With DFT-HSE06, we obtain for the silicon-arsenic pair (Si_i–As_Si) in Si (silicon) (lowest-energy structure taken separately for each charge) (remark: the pair may not be bound) a transition level above the valence band top at a hydrostatic volume change of -1.5% (+3/+1) of 0.139 eV, a transition level above the valence band top at a hydrostatic volume change of +1.5% (+3/+1) of 0.129 eV, a transition level above the valence band top at -2% biaxial strain in the (001) plane in the most favourable orientation (+3/+1) of 0.038 eV, a transition level above the valence band top at -1% strain under uniaxial stress along [110] in the most favourable orientation (+3/+1) of 0.045 eV and a transition level above the valence band top at +1% strain under uniaxial stress along [110] in the most favourable orientation (+3/+1) of 0.057 eV.
With DFT-HSE06, we obtain for V_O in a-In-Ga-O (In:Ga = 3:1) (180-atom model no. 8, EF = E_CBM, chemical potential from ½O2) (remark: a learned potential made the glass; not checked against measurements; corrected for the glass's own relaxation) a formation energy at the most stable site (charge +2) of 1.05 eV.
Calculations on gaseous NiO2 (name: nickel dioxide) with ωB97M-V//ωB97X-D3(BJ) (remark: a ground state's spin is unsure; spin-contaminated) yield an adiabatic ionization energy of 10.68 eV.
Calculations on the solution-phase reaction HCl + Ge(OH)3(NH2) → NH3 + GeCl(OH)3 (solvent: water) (1 M undissociated species in pure water, implicit solvent only) with ωB97M-V/SMD//B3LYP-D4 (remark: checked against only a few measurements) yield a Gibbs energy of reaction at 25 °C of -48.6 kJ/mol and an electronic energy of reaction of -53.0 kJ/mol.
With ωB97M-V//ωB97X-D3(BJ), we obtain for the gas-phase dissociative ionization e⁻ + CuCl(NCMe) → CuCl + MeCN⁺ + 2 e⁻ (NCMe: acetonitrile) (remark: not checked against measurements; unsure, as CCSD(T) disagrees) a thermochemical threshold energy at 0 K of 13.55 eV.
Calculations on Si-terminated CoSi2(111): SiIOC(CH3)(CHC(CH3)(O))* -> SiOC(CH3)(CHC(CH3)(O))* + I* with harmonic transition-state theory on RPBE//rev-vdW-DF2 yield a log10 of the forward rate constant in s⁻¹ (200 °C) of 5.6, a log10 of the forward rate constant in s⁻¹ (300 °C) of 6.8, a log10 of the forward rate constant in s⁻¹ (400 °C) of 7.6 and a log10 of the backward rate constant in s⁻¹ (300 °C, per site at unit coverages) of 0.0.
With DFT-HSE06, we obtain for Mg on Al's site in alpha-Al2O3 (R-3c) (charge +1, spin 1, about C1 symmetry, nucleus: Al with 6 O at 1.83 to 1.99 Å, 6.31 Å from the atom with the most spin) a quadrupole coupling eQVzz/h of ²⁷Al of -2.52 MHz, a field-gradient asymmetry η of 0.49, a net spin on the atom (in its Voronoi cell) of -0.008 electrons, a net s spin on the atom (in its PAW sphere) of -0.003 electrons, a net p spin on the atom (in its PAW sphere) of -0.005 electrons and a net d spin on the atom (in its PAW sphere) of -0.002 electrons.
With DFT (LDA), we obtain for Al-substituted polar orthorhombic HfO2 with Al on 12.5% of cation sites and 3.12% of the O sites vacant to compensate it ((001) film, εxx = εyy = -2%, single SQS cell (Hf28Al4O62)) (remark: not checked against measurements; a more distorted form of the stress-free polar phase is lower) a mean static permittivity (at fixed strain) of 22.0, a static permittivity normal to the film (at fixed strain) of 25.8, a mean optical permittivity of 4.96, a static permittivity along the long axis a (at fixed strain) of 18.0, a static permittivity along b (at fixed strain) of 22.3 and a static permittivity along the polar axis c (at fixed strain) of 25.8.